r²SCAN+rVV10, for the best-conducting or the mean polarisation gives Ca4InO5 (#87) a photon energy at which the interband ε_2 reaches 1 for the best-conducting or the mean polarization of 3.89 eV and a ħω_p of the lowest plasmon (most conductive polarisation or polarisation average) of 1.86 eV.
r2SCAN predicts that Nb2SnC MAX phase (P63/mmc) has a r.m.s. velocity on the Fermi surface of 6.66 10⁵ m/s.